First-principles data

r2SCAN gives O interstitial at the asymmetric 64° (8 -9 1 12)/(3 2 -5 -18) grain boundary in hcp Ru (site ranked 82 of 159 from the most stable by a learned potential, 0.8 solute atoms per nm²) a shortest O-Ru distance of 1.98 Å, a Bader charge of the O solute of -1.01 e and a Voronoi volume of the O solute of 10.6 Å³.